First-principles data

We ran GGA-PBEsol on Rb₂Na₂ZrS₃Se (space group P1, no. 1) (constrained to the Cs₂Na₂ZrS₃Se lattice) and found that its εs is 7.3. We ran HSE on Hg3STe2 (space group Imm2) and found that its formation energy per atom is -0.25 eV per atom. When LiInSSe (space group I2₁2₁2₁, no. 24) (uniaxially strained by +3% along [100]) is calculated with r²SCAN, the lattice parameter along the a axis is 5.958 angstrom, the cell length b is 5.863 angstrom, the lattice parameter c is 11.32 angstrom, the D_calc is 3.911 g/cm^3, the mean nearest-neighbour (NN) spacing is 2.495 angstrom and the minimum first-shell distance around Se is 2.562 angstrom. We ran HISS on FeCo (space group Amm2, no. 38) (remark: doubtful: it relaxed to a cell whose proportions differ from the given one's by over 8%) and found that its near-Fermi-level density of states (DOS, window half-width ≈ 0.4 eV) is 0.201 states/eV per atom, its spin polarisation in the vicinity of the Fermi level is 3.46 %, its maximum site-projected spin moment is 3.274 μ_B and its enthalpy of mixing ΔH_mix with respect to pure P63/mmc cobalt and P63/mmc iron is -1386 meV/atom. Experimentally, FeCo (ordered CsCl type, Pm-3m) has an ordered moment of 3.05 μB (for Fe, approximate). When Sc₃SeP₂ (space group Immm, no. 71) is calculated with r²SCAN, the mean atomic volume is 19.3 Å3/atom. When Ge₉C (space group R3m, no. 160) (+1.6% [0001] uniaxial strain, lateral dimensions fixed) is calculated with GGA-PBEsol (remark: without LO-TO splitting), the maximum zone-center phonon frequency (no LO-TO splitting) is 604 cm^-1. We ran r²SCAN+D4 on Al₃BN₄ (space group P4̄3m, no. 215) (at 3 GPa) and found that its mean atomic volume is 9.0 Å3/atom. We ran MACE-MPA-0+D3(BJ) (machine-learned potential) on Al₂TaNbO₈ (space group Immm, no. 71) and found that its mean atomic volume is 10.5 Å3/atom.